r2SCAN+rVV10 run on La2In3SnTe6 in C2/m, monoclinic finished: ΔHf = -0.89 eV atom⁻¹